Simulation summary

According to PBE, the (10$\bar{1}$0) facet of hexagonal WTiGe [P$\bar{6}$2m, No. 189] (6.1 Å slab) (remark: doubtful: it includes the strain energy of another functional's geometry) has a surface energy per unit area of 2.12 J m-2. According to rev-vdW-DF2, the (11-20) surface of Pb3S2Se [P-3m1] (4.2 Å film) (remark: doubtful: it includes the strain energy of another functional's geometry) has a surface energy per unit area of 0.35 J m-2. At the PBEsol level, the (11-20) surface of ThPd2H2 [P6/mmm] (9.2 Å film) shows a surface energy per unit area of 1.26 J m-2. According to PBE+D3(BJ), the (1 1 0) facet of L21 InCu$_{2}$Lu (4.6 Å slab) (remark: doubtful: it includes the strain energy of another functional's geometry) has a surface energy per unit area of 1.64 J m-2. At the PBEsol level, the (0 1 0) facet of monoclinic HfZrO$_{4}$ [P2$_{1}$/m, No. 11] (5.2 Å slab) shows a surface energy per unit area of 1.84 J m-2. At the PBE level, the (0 0 1) facet of rutile vanadium(IV) oxide (7.0 Å slab) (remark: doubtful: it includes the strain energy of another functional's geometry) shows a surface energy per unit area of 1.24 J m-2. According to r²SCAN, the (1 1 0) facet of 3C-gallium monophosphide (5.8 Å slab) (remark: doubtful: it includes the strain energy of another functional's geometry) has a surface energy per unit area of 0.96 J m-2. Experiment gives it a surface energy of 1.9 J/m² (zinc-blende, (110) face). According to rSCAN, the (1 0 0) facet of orthorhombic Al$_{2}$PAs [Pmn2$_{1}$, No. 31] (7.9 Å slab) (remark: doubtful: it includes the strain energy of another functional's geometry) has a surface energy per unit area of 0.92 J m-2. At the PBE level, the (0 0 1) facet of FeB-type hafnium monosilicide [Pnma, No. 62] (13.1 Å slab) shows a surface energy per unit area of 2.32 J m-2. According to rev-vdW-DF2, the (1 1 0) facet of tetragonal TiHfC$_{2}$ [P4/mmm, No. 123] (4.5 Å slab) (remark: doubtful: it includes the strain energy of another functional's geometry) has a surface energy per unit area of 2.05 J m-2. At the r²SCAN+rVV10 level, the (10$\bar{1}$0) facet of niccolite (nickel monoarsenide) (6.3 Å slab) (remark: doubtful: it includes the strain energy of another functional's geometry) shows a surface energy per unit area of 1.20 J m-2. According to PBE, the (0 0 1) facet of orthorhombic MoW$_{2}$Si$_{6}$ [C222, No. 21] (19.8 Å slab) (remark: doubtful: it includes the strain energy of another functional's geometry) has a surface energy per unit area of 1.98 J m-2. According to PBEsol, the (100) surface of LaCuOSe [P4/nmm] (4.0 Å film) has a surface energy per unit area of 0.74 J m-2. According to PBE, the (0 1 0) facet of orthorhombic CuNiCo [Imm2, No. 44] (8.8 Å slab) (remark: doubtful: it includes the strain energy of another functional's geometry) has a surface energy per unit area of 2.39 J m-2. According to LDA, the (010) surface of β-Ag2Te [P21/c] (8.8 Å film) (remark: doubtful: it includes the strain energy of another functional's geometry) has a surface energy per unit area of 0.44 J m-2. According to PBE, the (0 0 1) facet of fcc indium metal (9.5 Å slab) has a surface energy per unit area of 0.35 J m-2. As measured, In (I4/mmm) has a mean surface energy of 0.674 J/m² (high temperature, near melting point). At the PET-OMat-S (machine-learned potential) level, the (1 0 0) facet of orthorhombic SnNiAg$_{2}$ [Pmn2$_{1}$, No. 31] (6.8 Å slab) shows a surface energy per unit area of 0.70 J m-2. At the PET-MAD-S 1.6 (machine-learned potential) level, the (0 1 0) facet of orthorhombic Ca$_{2}$BaF$_{6}$ [Immm, No. 71] (11.7 Å slab) shows a surface energy per unit area of 0.94 J m-2. According to r²SCAN, the (0 1 0) facet of monoclinic InCu$_{2}$LaO$_{4}$ [C2/m, No. 12] (3.6 Å slab) has a surface energy per unit area of 0.68 J m-2. According to PET-OMAD-S (machine-learned potential), the (1 0 0) facet of tetragonal lanthanum copper oxytelluride (LaCuOTe) [P4/nmm, No. 129] (6.3 Å slab) has a surface energy per unit area of 0.56 J m-2. According to MACE-MPA-0 (machine-learned potential), the (100) surface of Ni2Cu5 [C2/m] (8.2 Å film) has a surface energy per unit area of 1.68 J m-2. At the MS2 level, the (1 1 0) facet of rock-salt NaCl (16.1 Å slab) (remark: doubtful: it includes the strain energy of another functional's geometry) shows a surface energy per unit area of 0.35 J m-2. When NaCl (Fm-3m) is measured, the surface energy is 0.3 J/m² (in air, splitting). According to MACE-MPA-0 (machine-learned potential), the (10-10) surface of LiC6 [P6/mmm] (11.2 Å film) has a surface energy per unit area of 3.66 J m-2. At the PET-MAD-S 1.6 (machine-learned potential) level, the (110) surface of HfTiN2 [P4/mmm] (6.6 Å film) shows a surface energy per unit area of 1.38 J m-2. According to PET-OMAD-S+D3(BJ) (machine-learned potential), the (0 0 1) facet of monoclinic BiNaO$_{2}$ [C2/c, No. 15] (7.2 Å slab) has a surface energy per unit area of 0.74 J m-2. At the revPBE+D3(BJ) level, the (1 0 0) facet of tetragonal CuSnO$_{2}$ [P4/nmm, No. 129] (5.7 Å slab) (remark: doubtful: it includes the strain energy of another functional's geometry) shows a surface energy per unit area of 0.73 J m-2. At the r²SCAN+rVV10 level, the (0 0 1) facet of monoclinic CrMoSi$_{2}$ [P2$_{1}$, No. 4] (4.7 Å slab) (remark: doubtful: it includes the strain energy of another functional's geometry) shows a surface energy per unit area of 2.48 J m-2. According to PBE, the (1 0 0) facet of orthorhombic PtTiSi$_{2}$ [Pmn2$_{1}$, No. 31] (7.1 Å slab) has a surface energy per unit area of 1.28 J m-2. At the MACE-MPA-0+D3(BJ) (machine-learned potential) level, the (0 0 1) facet of perovskite gadolinium scandium oxide (5.4 Å slab) shows a surface energy per unit area of 1.66 J m-2. At the PW91 level, the (10$\bar{1}$0) facet of hexagonal palladium monoselenide (PdSe) [P6$_{3}$/mmc, No. 194] (13.3 Å slab) (remark: doubtful: it includes the strain energy of another functional's geometry) shows a surface energy per unit area of 0.47 J m-2. According to PET-MAD-S 1.6 (machine-learned potential), the (10$\bar{1}$0) facet of rhombohedral CuAl [R$\bar{3}$m, No. 166] (4.8 Å slab) has a surface energy per unit area of 1.21 J m-2. At the PBEsol level, the (001) surface of Ni3Al4 [C2/m] (9.0 Å film) shows a surface energy per unit area of 1.62 J m-2.